First-principles data

crystal; symmetry; system; method; remark; isotropic hyperfine constant a of iron-57 [MHz]; anisotropic ⁵⁷Fe hyperfine coupling constant b (A∥ = a + 2b) [MHz]
wurtzite GaN; P63mc; B on Ga's site next to Fe on Ga's site, charge 0, spin 5/2, about C1 symmetry, nucleus: Fe with 4 N at 1.95 to 2.02 Å, part of the defect and with the most spin; r²SCAN on HSE06 geometries; "transition-metal guests' couplings missed their lab check; the orbital term is left out, and may be large"; -10.7; -0.17